DFT results

orthorhombic YLaTe6 (Amm2) by r²SCAN+rVV10 → width of the photon-energy range with hyperbolic dispersion 1.95 eV, avg. Im ε_inter for λ from 800 to 2500 nm 16